Simulation summary

Crystal  Symmetry  Functional  Remark  Result
Fe₆CoSi  R-3m, #166  r2SCAN  46% if the elements aren't told apart  largest {hkl} Wulff area fraction 24 %
Sm₃Cu₆Sn₅  Immm, #71  r2SCAN  -  B0 92 GPa